Simulation summary

Compound & Case & Theory & Cl-Si separation at the saddle point (bond formed in the reaction) [angstrom] & Si-F separation at the saddle point (bond formed in the reaction) [angstrom] & r(Si-Cl) at the TS, bond broken [angstrom] & r(F-Si) at the TS, bond broken [angstrom] & Lower bound on ν‡, the imaginary frequency at the saddle point [cm^-1] \\
\hline
β-Si$_{3}$N$_{4}$(0001) facet functionalized with F at 6.0/nm² and NH at 6.0/nm² & ligand transfer F* + SiCl2(CH3)2 → Cl* + SiFCl(CH3)2, which hands Cl to a top Si atom (originally bonded to 3 N and 1 F), 1.50 nm² cell & r²SCAN+rVV10 & 2.36 & 1.72 & 2.52 & 2.11 & 118 \\